First-principles data

compound, space group, system, functional, remark, result
As2CuLa2Ni, "P-6m2, no. 187", -, SevenNet-l3i5 (machine-learned potential), -, "elastic stiffness coefficient c44 30.57 GPa; highest Γ-point phonon frequency of the simulation cell 185.3 cm^-1; Poisson's ratio (Voigt–Reuss–Hill average) 0.344; speed of sound (longitudinal, polycrystalline) 4.108 km s⁻¹; transverse sound velocity vt of the polycrystalline aggregate 2.001 km s⁻¹; Debye temperature ΘD from the average sound velocity 241.7 K"
AgTi4, "I4/mmm, no. 139", -, MACE-MPA-0 (machine-learned potential), -, "elastic stiffness coefficient c44 64.75 GPa; highest Γ-point phonon frequency of the simulation cell 268.4 cm^-1; Poisson's ratio (Voigt–Reuss–Hill average) 0.372; speed of sound (longitudinal, polycrystalline) 5.416 km s⁻¹; transverse sound velocity vt of the polycrystalline aggregate 2.445 km s⁻¹; Debye temperature ΘD from the average sound velocity 317.0 K"
AlCuNSr, "P4/nmm, no. 129", -, PET-MAD-S 1.6 (machine-learned potential), -, "elastic stiffness coefficient c44 35.95 GPa; highest Γ-point phonon frequency of the simulation cell 817.4 cm^-1; Poisson's ratio (Voigt–Reuss–Hill average) 0.307; speed of sound (longitudinal, polycrystalline) 5.268 km s⁻¹; transverse sound velocity vt of the polycrystalline aggregate 2.781 km s⁻¹; Debye temperature ΘD from the average sound velocity 358.5 K"
GaIr2W, "P4/mmm, no. 123", -, PET-OMat-S (machine-learned potential), -, "elastic stiffness coefficient c44 105.2 GPa; Poisson's ratio (Voigt–Reuss–Hill average) 0.303; speed of sound (longitudinal, polycrystalline) 4.760 km s⁻¹; transverse sound velocity vt of the polycrystalline aggregate 2.528 km s⁻¹; Debye temperature ΘD from the average sound velocity 343.1 K"
Au2FrKTe2, "P-3m1, no. 164", -, DFT-PBEsol, -, "elastic stiffness coefficient c44 11.34 GPa; highest Γ-point phonon frequency of the simulation cell 119.0 cm^-1; Poisson's ratio (Voigt–Reuss–Hill average) 0.305; speed of sound (longitudinal, polycrystalline) 2.597 km s⁻¹; transverse sound velocity vt of the polycrystalline aggregate 1.375 km s⁻¹; Debye temperature ΘD from the average sound velocity 141.9 K"
V2Ru3Ge2, R3m, -, PET-OMat-S (machine-learned potential), -, "elastic stiffness coefficient c44 77.93 GPa; Poisson's ratio (Voigt–Reuss–Hill average) 0.319; speed of sound (longitudinal, polycrystalline) 6.032 km s⁻¹; transverse sound velocity vt of the polycrystalline aggregate 3.108 km s⁻¹; Debye temperature ΘD from the average sound velocity 422.6 K"
CuSiAsTe, R3m, -, PET-OMat-S (machine-learned potential), -, "elastic stiffness coefficient c44 25.16 GPa; highest Γ-point phonon frequency of the simulation cell 349.0 cm^-1; Poisson's ratio (Voigt–Reuss–Hill average) 0.358; speed of sound (longitudinal, polycrystalline) 4.074 km s⁻¹; transverse sound velocity vt of the polycrystalline aggregate 1.914 km s⁻¹; Debye temperature ΘD from the average sound velocity 221.9 K"
CaPd2SnSi, I4mm, -, MACE-MPA-0 (machine-learned potential), -, "elastic stiffness coefficient c44 23.70 GPa; highest Γ-point phonon frequency of the simulation cell 276.3 cm^-1; Poisson's ratio (Voigt–Reuss–Hill average) 0.368; speed of sound (longitudinal, polycrystalline) 4.086 km s⁻¹; transverse sound velocity vt of the polycrystalline aggregate 1.866 km s⁻¹; Debye temperature ΘD from the average sound velocity 229.8 K"
InNiPtY, "P63mc, no. 186", -, MACE-MPA-0 (machine-learned potential), -, "elastic stiffness coefficient c44 40.06 GPa; highest Γ-point phonon frequency of the simulation cell 163.1 cm^-1; Poisson's ratio (Voigt–Reuss–Hill average) 0.348; speed of sound (longitudinal, polycrystalline) 3.945 km s⁻¹; transverse sound velocity vt of the polycrystalline aggregate 1.907 km s⁻¹; Debye temperature ΘD from the average sound velocity 237.3 K"
CsGdSe2, "R-3m, no. 166", -, MACE-MPA-0+D3(BJ) (machine-learned potential), -, "elastic stiffness coefficient c44 24.10 GPa; highest Γ-point phonon frequency of the simulation cell 167.5 cm^-1; Poisson's ratio (Voigt–Reuss–Hill average) 0.237; speed of sound (longitudinal, polycrystalline) 3.420 km s⁻¹; transverse sound velocity vt of the polycrystalline aggregate 2.008 km s⁻¹; Debye temperature ΘD from the average sound velocity 207.5 K"
NbMo2Co3, P-6m2, -, MACE-MPA-0 (machine-learned potential), -, "elastic stiffness coefficient c44 28.25 GPa; highest Γ-point phonon frequency of the simulation cell 233.2 cm^-1; Poisson's ratio (Voigt–Reuss–Hill average) 0.412; speed of sound (longitudinal, polycrystalline) 5.271 km s⁻¹; transverse sound velocity vt of the polycrystalline aggregate 2.043 km s⁻¹; Debye temperature ΘD from the average sound velocity 288.9 K"
Mn4Pt, "I4/m, no. 87", -, PET-OMat-S (machine-learned potential), not the ground state, "elastic stiffness coefficient c44 113.7 GPa; highest Γ-point phonon frequency of the simulation cell 239.2 cm^-1; Poisson's ratio (Voigt–Reuss–Hill average) 0.337; speed of sound (longitudinal, polycrystalline) 5.307 km s⁻¹; transverse sound velocity vt of the polycrystalline aggregate 2.629 km s⁻¹; Debye temperature ΘD from the average sound velocity 375.5 K"
B4Co3Ir3Sc2, "P6/mmm, no. 191", 1 + 1 superlattice, PET-OMat-S (machine-learned potential), -, "elastic stiffness coefficient c44 134.4 GPa; Poisson's ratio (Voigt–Reuss–Hill average) 0.293; speed of sound (longitudinal, polycrystalline) 6.036 km s⁻¹; transverse sound velocity vt of the polycrystalline aggregate 3.267 km s⁻¹; Debye temperature ΘD from the average sound velocity 476.7 K"
ordered FrZn0.5Cd0.5As, "P-6m2, no. 187", 2 + 2 superlattice, DFT-HSE06, -, "elastic stiffness coefficient c44 10.73 GPa; Poisson's ratio (Voigt–Reuss–Hill average) 0.252; speed of sound (longitudinal, polycrystalline) 2.840 km s⁻¹; transverse sound velocity vt of the polycrystalline aggregate 1.636 km s⁻¹; Debye temperature ΘD from the average sound velocity 166.0 K"
AgCuCdSnS4, I-4, -, MACE-MPA-0 (machine-learned potential), -, "elastic stiffness coefficient c44 25.37 GPa; highest Γ-point phonon frequency of the simulation cell 296.8 cm^-1; Poisson's ratio (Voigt–Reuss–Hill average) 0.354; speed of sound (longitudinal, polycrystalline) 4.011 km s⁻¹; transverse sound velocity vt of the polycrystalline aggregate 1.909 km s⁻¹; Debye temperature ΘD from the average sound velocity 223.2 K"
Ca4Ge2LaLuN2, "P4/mmm, no. 123", 1 + 1 superlattice, SevenNet-0 (machine-learned potential), -, "elastic stiffness coefficient c44 37.60 GPa; Poisson's ratio (Voigt–Reuss–Hill average) 0.266; speed of sound (longitudinal, polycrystalline) 4.885 km s⁻¹; transverse sound velocity vt of the polycrystalline aggregate 2.760 km s⁻¹; Debye temperature ΘD from the average sound velocity 325.4 K"